Calculated properties

2H-WSe2 (P63/mmc), P on Se's site, 2H polytype, at the measured lattice, charge -1, C3v symmetry, local vibrational mode: the highest of 2 by r2SCAN → fractional contribution of the defect's phosphorus atom to the kinetic energy of the mode 0.88, squared amplitude of the normalized mass-weighted eigenvector on a W atom 2.43 Å from the defect P, largest of 3 such values 0.04, mode KE fraction on one W at 2.43 Å from defect P (2nd highest of 3 values) 0.04, fraction of the mode's kinetic energy on a W atom 2.43 Å from the defect's P atom (3rd largest fraction among 3 such atoms) 0.03, vibration angle of the defect's P atom with respect to the c-axis 0 degrees
third intermediate in breaking the Si-N bond of the silicon nitride model cluster SiF<sub>3</sub>-NHSiH<sub>3</sub> with HF<sub>2</sub>⁻ ions in water, 4 further explicit waters, etchant at 1 mol/L, associative path; at this point: adduct by ωB97M-V/SMD//B3LYP-D4 → Wiberg index of the scissile Si–N bond to the leaving group 0.43, IAO-derived charge of the silicon center 1.98 e, net atomic charge of the leaving N from IAO population analysis -0.95 e, Si-O Wiberg bond order (new bond) 0.45